Calculated properties

crystal & case & theory & shortest O-Mo distance [Å] & Bader charge of the O solute [e] & Voronoi volume of the O solute [Å³] \\
\hline
bcc Mo Σ23 asymmetric GB (40.5°, (5 -14 3)/(-5 -13 6)) with an interstitial O atom & ML-potential energy ranking 3 of 86 (1 = lowest energy), solute loading 0.66 atoms per nm² & r²SCAN & 2.04 & -1.23 & 11.5 \\